product adduct in the gas-phase ligand-exchange reaction of ReCl<sub>5</sub> with SiH<sub>2</sub>I<sub>2</sub> to give ReCl<sub>4</sub>I and SiH<sub>2</sub>ClI, multiplicity = 3 / ωB97X-D3(BJ) / Si–Cl distance (bond formed in the reaction) 2.04 angstrom / bond order (Mayer) of the Si–Cl bond formed on going from reactants to products 1.16
intermediate in the gas-phase formation of YHCl<sub>2</sub> and SiHCl<sub>3</sub> from YCl<sub>3</sub> and SiH<sub>2</sub>Cl<sub>2</sub> via ligand exchange, in the singlet state, with the new bonds and those yet to be cleaved / ωB97X-D3(BJ) / Si–Cl distance (bond formed in the reaction) 2.21 angstrom / bond order (Mayer) of the Si–Cl bond formed on going from reactants to products 0.83
the gas-phase addition RuO4 + SiCl(CH3)3 → RuO3(Si(CH3)3(O))Cl / ωB97X-D3(BJ) (remark: a species has a lower, rearranged form; a ground state's spin is unsure) / Si···Cl distance for the cleaved bond in the product 3.33 angstrom / MBO of the broken Si–Cl bond in the product 0.00 / length of the newly formed Ru–Cl bond in the product 2.33 angstrom / Mayer bond order of the product's new ruthenium–chlorine bond 0.94 / length of the newly formed Si–O bond in the product 1.68 angstrom / Mayer bond order of the product's new silicon–oxygen bond 0.92
the gas-phase ligand exchange SiHCl3 + SiH4 → SiH2Cl2 + SiH3Cl / ωB97X-D3(BJ) / reacting Si-Cl bond length in reactant 1 2.03 angstrom / Mayer bond index for the Si-Cl bond that reacts in the first reactant 1.22 / Hirshfeld charge q_Si in reactant 1 0.35 e / Si–H interatomic distance for the bond undergoing reaction in the second reactant 1.48 angstrom / MBO(Si–H) for the reacting bond in the second reactant 0.96 / Hirshfeld charge on Si in the second reactant 0.29 e